Computed values

1. [WCl(OH)5]2- in aqueous media, triplet state, octahedral geometry: B3LYP-D4/C-PCM with no outer waters bond length from W to Cl 2.514 Å, shortest bond length from W to hydroxide 2.031 Å, longest bond length from W to hydroxide 2.069 Å
2. AlNb3 (space group Pm-3n), unsupported (111) film with a thickness of 0.64 nm, made, 9 atomic layers, symmetric Al termination: DFT-r2SCAN relaxed interlayer spacing (layers 1 and 2 from the top) 0.603 Å, relaxed interlayer spacing (layers 2 and 3 from the top) 0.798 Å, relaxed interlayer spacing (layers 3 and 4 from the top) 0.564 Å
3. InAlP2:Cd (P-4m2, 12.5% of In sites, [Cd] = 1.4×10²¹ cm⁻³), ordered alloy phase, periodic dopants in the neutral charge state, undoped r2SCAN lattice vectors, spin-orbit effects omitted: TASK on r2SCAN geometries (remark: not checked against measurements) Fermi level below the valence band edge (undoped host with as many holes in jellium) 0.303 eV
4. amorphous indium zinc oxide with an atomic In:Zn ratio of 1:3, Zn atom (bonded to 4 O; 3.83 Å from the defect) at an O vacancy (charge 0; the missing O was bonded to 1 In and 3 Zn; nearest metals In at 1.7 Å, Zn at 1.8 Å, Zn at 2.1 Å, Zn at 2.5 Å and In at 3.3 Å): DFT-r2SCAN (remark: such values missed their lab check; a learned potential made the glass; it may ionize in a larger cell) quadrupole coupling C_Q of ⁶⁷Zn 15.0 MHz, field-gradient asymmetry η 0.75
5. I-substituted H:Si(100)-(2×1) (5.1 I/nm² replacing H, originally one H per dimer atom), recoil ejection of I from the surface, I knocked outward at 0° to the surface normal, no atom higher, 1 I-Si bond to the substrate, 1.18 nm² supercell at 0 K: DFT-r2SCAN (remark: Bader's method divides the host's own bonds unreliably) mean Bader charge of the Si bonded to it (before the kick) 0.51 e
6. (0001) face of β-Si3N4 bearing 6.0 NH2 and 6.0 NH per 100 Å², reaction N-SiH2(NHtBu)* + N → N-SiH(NHtBu)* + NH (hydrogen abstraction by a radical; following N-H* + SiH2(NHtBu)2 → N-SiH2(NHtBu)* + tBuNH2; the grafted Si is bonded to one NH of the surface), 1.50 nm² supercell: rev-vdW-DF2//r2SCAN+rVV10 (remark: not checked against measurements; no other adsorption site was searched) adsorption energy before reaction (negative if bound) -0.21 eV
7. amorphous SiO2 surface bearing 4.1 OH per square nanometer, etch step (*O)3SiF + SF4(g) → (*O)2SiF2 + *OSF3 (SF4 breaking the Si-O back bond), fourfold-coordinated Si, initially 1.58 Å from F and 1.60/1.61/1.63 Å from its O neighbors, 1.60 Å bond dissociates, 1.45 nm² simulation cell: r2SCAN+rVV10 (remark: not checked against measurements; one patch of a glass that a learned potential made; one site of one small amorphous model; the reference surface relaxed to a lower form; the surface is metastable, as it has a lower form) reaction energy (from the separated reactants to the product, at the best site found) -1.71 eV
8. wurtzite ZnO, Zn vacancy complexed with Cd replacing Zn, in the most stable geometry along its diffusion pathway: DFT-HSE06 (remark: a rival form or path lies close; not checked against measurements) lowest principal value of the elastic dipole (positive if it expands the crystal) (charge -2, Fermi level at the valence band top) 6.2 eV, middle principal value of the elastic dipole (positive if it expands the crystal) (charge -2, Fermi level at the valence band top) 8.5 eV, highest principal value of the elastic dipole (positive if it expands the crystal) (charge -2, Fermi level at the valence band top) 9.5 eV
9. Ca/Nb co-substituted Pca2₁ HfO2 (Ca on 3.12% of cation sites, Nb on 6.25% of cation sites), fully relaxed at zero stress, one Hf29Nb2CaO64 special quasirandom structure, uniform switching path that exchanges the polar and spacer layers: HSE06 on r2SCAN+rVV10 geometries (remark: not checked against measurements; may be too low, as this method's own top may lie elsewhere; another path to the same state is lower) switching barrier 36.9 meV per formula unit
10. diffusive transport of platinum along the Cu(111)/TiN(111) coincidence interface (TiN terminated by N), 4:3 surface unit cells, twist angle 30°, in-plane strain in TiN of -2.4% and -2.4%: DFT-PBEsol (remark: the same calculation in r2SCAN missed its lab check; an idealized interface) migration barrier of the pair of substitutional Pt and a vacancy on Cu sites (along [-101]) 1.66 eV, migration barrier of the pair of substitutional Pt and a vacancy on Cu sites (along [1-21]) 1.66 eV
11. rutile TiO2:Zn (1 Zn_Ti + 1 Zn_i per 8 f.u.), lowest-energy configuration found, relaxed to zero stress, space group P1, parent rutile axes with a ≤ b: PBEsol on r2SCAN+rVV10 geometries (remark: not checked against measurements; functionals give different forms of the rutile cell) mean Born effective charge of Ti along a 5.68 e, mean Born effective charge of Ti along b 5.83 e, mean Born effective charge of Ti along c 6.79 e, mean Born effective charge of Zn along a 2.33 e, mean Born effective charge of Zn along b 2.36 e, mean Born effective charge of Zn along c 2.65 e
12. the reaction SiH4* → SiH3* + H* on Si-terminated tetragonal MoSi2(112) precovered with 9.7 CO per nm², 1.24 nm² cell: harmonic transition-state theory on r2SCAN+rVV10//rev-vdW-DF2 (remark: the same calculation in rev-vdW-DF2 missed its lab check on clean surfaces' barriers; the surface itself rearranges; an adsorbed state may be short-lived; the layer has a lower arrangement that the search missed; may include a further rebuilding of the surface) log10 of the forward rate constant in s⁻¹ (200 °C) -22.7, log10 of the forward rate constant in s⁻¹ (300 °C) -16.7, log10 of the forward rate constant in s⁻¹ (400 °C) -12.5
13. amorphous In-Ga oxide (In:Ga = 1:5), Ga atom (bonded to 4 O; 3.91 Å from the defect) (the higher in coupling of 2 such) at an O vacancy (charge +2; the missing O was bonded to 3 Ga; nearest metals Ga at 1.9 Å, Ga at 1.9 Å, Ga at 2.0 Å, Ga at 3.5 Å and Ga at 3.6 Å): DFT-r2SCAN (remark: such values missed their lab check; a learned potential made the glass; the sign means little, as η is near 1) quadrupole coupling C_Q of ⁷¹Ga -13.8 MHz, field-gradient asymmetry η 0.95
14. wurtzite ZnS with 41.7% Cd on the cation sublattice, zero stress, one Zn28Cd20S48 special quasirandom structure (SQS): r2SCAN+rVV10 (remark: not checked against measurements) electromechanical coupling kt² 1.2 %
15. reaction AlH2(EtCp)* → AlH(EtCp)* + H* on Al-terminated NiAl(100): harmonic transition-state theory on r2SCAN+rVV10//rev-vdW-DF2 (remark: the same calculation in rev-vdW-DF2 missed its lab check on barriers; an adsorbate's ring lies on the surface, and has nearly left its metal) log10 of the forward rate constant in s⁻¹ (200 °C) 6.2, log10 of the forward rate constant in s⁻¹ (300 °C) 7.5, log10 of the forward rate constant in s⁻¹ (400 °C) 8.4, log10 of the backward rate constant in s⁻¹ (300 °C, per site at unit coverages) 6.9
16. h-BN, N vacancy complexed with Mg replacing B, at the measured lattice, charge -1, spin 1/2, about Cs symmetry, nucleus: B with 3 N at 1.43 Å, 2.42 Å from the atom with the most spin: DD-PBE0 on HSE06 geometries isotropic ¹¹B hyperfine coupling a 3.90 MHz, axial ¹¹B hyperfine coupling b (A∥ = a + 2b) 3.07 MHz, quadrupole coupling eQVzz/h of ¹¹B 3.62 MHz, net spin on the atom (in its Voronoi cell) 0.044 electrons
17. baddeleyite-type HfO2, Sn replacing Hf complexed with Lu replacing Hf, defect charge 0, electron spin 1/2, point symmetry ~C1: r2SCAN on HSE06 geometries net spin on all the Hf atoms -0.02 electrons, net spin on all the Lu atoms 0.01 electrons, net spin on all the O atoms 1.01 electrons, net spin on all the Sn atoms -0.01 electrons
18. surface reaction Hf(NH3)I2(ads) → Hf(NH2)(HI)I(ads) on HfN(100) with Hf/N termination: rev-vdW-DF2 (remark: this method puts whole depositions too far uphill) reaction energy (each species adsorbed separately) 1.34 eV
19. beta-Ga2O3 (space group C2/m), Ir on Ga's site, charge +2, spin 1, on the Ga site with 6 O at a mean 2.00 Å, about Cs symmetry, nucleus: Ga with 6 O at 1.91 to 2.11 Å, 3.13 Å from the atom with the most spin, mean of 2 alike: DFT-HSE06 quadrupole coupling eQVzz/h of ⁶⁹Ga 14.0 MHz, field-gradient asymmetry η 0.31, net spin on the atom (in its Voronoi cell) -0.002 electrons, net s spin on the atom (in its PAW sphere) -0.001 electrons, net p spin on the atom (in its PAW sphere) -0.001 electrons
20. hydroxylated bixbyite In2O3(111), with 3.4 bridging OH per nm², surface In atom (bonded to 5 O, and to O of the adsorbate; 1.4 Å below the adsorbate-free surface's top heavy atom; one of 2 alike) beside the adsorbed product of the step OH* + CF3COOH → O2CCF3* + H2O, coverage 0.56 per nm²: PBEsol ΔSCF on r2SCAN+rVV10 geometries (remark: its lab check passed, but had no case like this; the product may have lower forms) core-level In 3d5/2 binding-energy shift (relative to the substrate's own line) 0.20 eV
21. Ge dangling bond back-bonded to three O atoms near the GeO2/Ge(001) interface, 3.7 Å into the amorphous GeO2 from interface 2, total charge 0, reaction: Ge• + HF → Ge-F + H: DFT-HSE06 (remark: one path at one site in one model; not checked against measurements) reaction energy (final less initial state) 1.23 eV
22. 4H-SiC (space group P63mc), Mg on Si's site next to Si on C's site, on the quasi-cubic site of C and the quasi-cubic site of Si, net spin 1 μB at charge -1 and 0 μB at charge -2: DFT-HSE06 (remark: the pair isn't bound at some charges; such barriers missed their lab check, and real ones can be far lower) classical capture barrier from the configuration-coordinate curves (electron capture at charge -1) 0.15 eV, Marcus capture barrier (electron capture at charge -1) 0.15 eV
23. amorphous HfO2 on an amorphous InGaZn4O7 substrate, O atom (bonded to 1 H at 0.96 Å, 2 Zn at 2.10 to 2.14 Å and 1 In at 2.28 Å; bonded to the added H; 2.5 Å into the amorphous InGaZn4O7 from the interface) at an O vacancy with added 2 H (charge +4; 1.0 Å into the amorphous InGaZn4O7 from the interface) in a stack: PBEsol ΔSCF on HSE06 geometries (remark: atoms' shifts narrowly missed their lab check; one small model of the interface; includes a wider rearrangement of the stack; the passivant doesn't stay bonded at the defect) core-level O 1s binding-energy shift (relative to the mean line inside the amorphous InGaZn4O7 without the defect) 1.89 eV, initial-state part of the O 1s shift (relative to the mean line inside the amorphous InGaZn4O7 without the defect) 1.22 eV, final-state (screening) part of the O 1s shift (relative to the mean line inside the amorphous InGaZn4O7 without the defect) 0.67 eV
24. cyclo[C(CH3)(SiCl)CHCHCHCH]* → cyclo[C(CH3)(Si)CHCHCHCH]* + Cl* step on ZrSi2(021) (Si termination, axes c < a < b): RPBE//rev-vdW-DF2 (remark: not checked against measurements) reaction energy (each species adsorbed separately) -1.13 eV
25. In-Ga-Zn oxide (amorphous, 1:3:6 metal atomic ratio), O atom (bonded to 2 In and 2 Zn; 3.20 Å from the defect) at an O vacancy (charge +2; the missing O was bonded to 1 Ga and 3 Zn; nearest metals Zn at 1.7 Å, Ga at 2.3 Å, Ga at 2.6 Å, Zn at 2.8 Å and Zn at 2.8 Å): DFT-r2SCAN (remark: such values missed their lab check; a learned potential made the glass; includes a lasting rearrangement of the glass) quadrupole coupling C_Q of ¹⁷O 1.87 MHz, field-gradient asymmetry η 0.77
26. W/o-ZrO2/W stack in short circuit ((001)-oriented Pca2_1 film, (110)-oriented metal), 8 cation planes thick, bcc W strained to fit the film, abrupt single-domain model, polarization counted from cubic fluorite, with 1/2 O removed for each outermost cation at its top interface, polarized toward the top interface: r2SCAN+rVV10 (remark: the same calculation in HSE06 missed its lab check) electron barrier (interface that the polarization points away from) 1.53 eV, electron barrier (interface that the polarization points toward) 1.34 eV, hole barrier (interface that the polarization points away from) 2.89 eV, hole barrier (interface that the polarization points toward) 3.08 eV
27. a shorted capacitor of wurtzite Al0.67Sc0.33N (0001) between W(110) electrodes, 8 cation planes thick, ordered alloy with zigzag chains of the rarer cation, bcc W strained to fit the film, abrupt single-domain model, with 1/3 N added for each outermost cation at its top interface, polarized away from the top interface: r2SCAN+rVV10 (remark: the same calculation in HSE06 missed its lab check) electron barrier (interface that the polarization points away from) 1.24 eV, electron barrier (interface that the polarization points toward) 1.49 eV, hole barrier (interface that the polarization points away from) 2.08 eV, hole barrier (interface that the polarization points toward) 1.83 eV
28. gas-phase dissociative electron attachment e⁻ + BMe2(NEt2) → BMe2⁻ + NEt2: CCSD(T)//ωB97X-D3(BJ) (remark: not checked against measurements) thermochemical threshold energy at 0 K 5.17 eV
29. Be-Ge codoped zincblende AlN with 25% and 25% of the cations replaced, respectively, zero stress, one Al24Be12Ge12N48 special quasirandom structure (SQS): r2SCAN+rVV10 (remark: not checked against measurements) lattice constant a 4.291 Å
30. gas-phase formation of TaH(CH3)3Cl and GeH3Cl from Ta(CH3)3Cl2 and GeH4 via ligand exchange: ωB97M-V//ωB97X-D3(BJ) (remark: not checked against measurements) activation enthalpy at 298 K (from separated reactants, singlet path) 130.0 kJ/mol
31. gaseous Ti(OMe)4(AsH3), name: (arsine)tetramethoxotitanium: G0W0@ωB97X-D3(BJ)//ωB97X-D3(BJ) (remark: not checked against measurements) binding energy of occupied level 7 (counted from the highest, with levels of like energy grouped) 14.9 eV, binding energy of occupied level 8 (counted from the highest, with levels of like energy grouped) 15.2 eV, binding energy of occupied level 9 (counted from the highest, with levels of like energy grouped) 15.3 eV, binding energy of occupied level 10 (counted from the highest, with levels of like energy grouped) 15.4 eV, binding energy of occupied level 11 (counted from the highest, with levels of like energy grouped) 20.4 eV, binding energy of occupied level 12 (counted from the highest, with levels of like energy grouped) 21.7 eV
32. Zr diffusion along the Σ7 (21-30)[0001] symmetric tilt grain boundary in hcp Ru: DFT-PBEsol (remark: the same calculation in r2SCAN missed its lab check) migration barrier of the pair of substitutional Zr and a vacancy on Ru sites (along [0001]) 2.93 eV, migration barrier of the pair of substitutional Zr and a vacancy on Ru sites (along [4-510]) 4.11 eV, migration barrier of the Zr interstitial or interstitialcy (along [4-510]) 5.51 eV